{"formula": "AgCFeSc₂", "sg": "P4/mmm", "xc": "r2SCAN", "log moment slope with log volume": 1.16, "hydrostatic bulk modulus [GPa]": 116}